According to HSE (33% exact exchange) defect energies in mass action, ZnTe, doped with 10^16.9 cm⁻³ Cu, grown at 650 °C with anion share 0.93 (remark: in holes, at the solubility limit) has a log₁₀ of the upper limit on doping in cm⁻³ of 19.67. According to DFT (r2SCAN), a BiGaCa6O2(211) slab (space group Fm-3m, cubic) has a surface energy σ of 0.8 J/m^2. At the the study of a defect (r2SCAN+rVV10, against HSE06's band edges) level, Sb_Te in Li2SiTe3 (space group Cmc2_1, orthorhombic) shows a defect formation energy (DFE) with EF at the center of the band gap, under defect-favoring growth conditions of 1.55 eV. According to DFT-PBE, Ir2AcB2 (space group I4/mmm, tetragonal) has a formation enthalpy of -0.6 eV atom⁻¹.